CoSi2P3 (Imm2) by linear response in PBEsol -> electron-phonon coupling constant 0.51